Computed values

| formula | system | method | remark | result |
|---|---|---|---|---|
| hydroxylated monoclinic HfO2(-111), with 2.3 terminal OH and 2.3 bridging OH per nm² | O atom (in CO2; bonded to C, and to Hf of the surface; one of 2 alike) of reacted CO2 (turned into CHO3 (with OH from the slab, on Hf)), coverage 0.76 per nm² | HSE06 ΔSCF on r2SCAN+rVV10 geometries | its lab check passed, but had no case like this; other products may be lower | E_B(O 1s) (adsorbate-free surface E_vac = 0, calibrated to one experimental line) 537.35 eV; O 1s CLS relative to the substrate component 2.15 eV |
| amorphous In-Ga-Zn oxide (In:Ga:Zn = 3:2:1) | O atom (bonded to 1 In and 2 Ga; 2.52 Å from the defect) at interstitial H (charge -1; as a hydroxyl; nearest metals Ga at 2.4 Å, In at 2.8 Å, In at 2.9 Å, In at 3.1 Å and Ga at 3.1 Å) | HSE06 on r2SCAN geometries | such values missed their lab check; a learned potential made the glass; metals trap two of the electrons, and in HSE06 such forms are almost never as stable as charge +1; includes a lasting rearrangement of the glass | ¹⁷O NMR quadrupolar coupling parameter C_Q 5.07 MHz |